Computed values

Formula & Case & Functional & Remark & Initial-state In 1s binding-energy shift (relative to its element's mean in the defect-free film) [eV] & Initial-state In 1s binding-energy shift (relative to the same atom without the defect) [eV] \\
\hline
amorphous InGaZnO₄ quenched at 3 K/ps & In atom (bonded to 6 O; 2.81 Å from the defect) at an O vacancy holding two H (charge +2; as one H on metal and a hydroxyl; the missing O was bonded to 3 Ga; nearest metals Ga at 1.6 Å, Ga at 2.1 Å, Ga at 2.7 Å, Ga at 2.9 Å and In at 3.4 Å) & r2SCAN & not checked against measurements; a learned potential made the glass; includes a lasting rearrangement of the glass; without the cell's charged background, about 0.2 eV higher per unit of positive charge; with the core hole its sign may differ & -0.22 & 0.19 \\